Computed values

1. Sr2STe (space group R-3m): rMS-RPBEl computed band gap 2.16 eV
2. PdNb5 (space group Cmmm), +2% (010) biaxial strain: optPBE-vdW computed band gap 0.00 eV
3. MnBaAs (space group P4/nmm): HSE06+D3(BJ) (remark: doubtful: it relaxed to a cell whose proportions differ from the given one's by over 8%) computed band gap 0.00 eV
4. GaIn2K3O6 (space group C2/m): HSE06 computed band gap 3.95 eV
5. AlInPAs (space group P-4m2): r2SCAN computed band gap 1.65 eV
6. Nb2PdS4Se2 (space group C2/m): rev-vdW-DF2 computed band gap 0.00 eV
7. ZnMg2O3 (space group I4/mmm), uniaxial strain ε = +2.4% along [110]: GW (G0W0@r2SCAN) computed band gap 4.76 eV
8. Ag2SrSiS3Se (space group P1): HSE06 computed band gap 1.53 eV
9. Zn2HgBeMg2Te6 (space group C2), +6.75% [100]/[010] shear strain: DD-r2SCANH computed band gap 2.12 eV
10. InPt2F8 (space group C2/m), +3% (010) biaxial strain: HISS computed band gap 0.00 eV
11. Ta5W4 (space group P-3m1): HSE06 computed band gap 0.00 eV
12. ZnNiLa2B (space group P4/mmm): LDA computed band gap 0.00 eV